Computed values

r²SCAN gives Ce₃AgSiS₇ (P6₃) a Vzz(Ag) of 16.0 ×10²¹ V/m², an EFG asymmetry (Ag) of 0.00, a Vzz(Si) of -0.90 ×10²¹ V/m² and an EFG asymmetry (Si) of 0.00.
r²SCAN predicts that Mg₄Ta₃NbN₈ (R3̄m) has a shortest Ta–N bond length of 2.16 angstrom, a shortest Mg–N bond length of 2.18 angstrom and a shortest Nb–N bond length of 2.18 angstrom.
r²SCAN predicts that CuPd5Se8 (F-43m) has an elastic modulus c11 of 113 GPa, an elastic modulus c12 of 80.7 GPa and an elastic modulus c44 of 24.3 GPa.
r²SCAN gives MnPd6Au (P4/mmm) a density of states at the Fermi energy of 0.88 per eV per atom.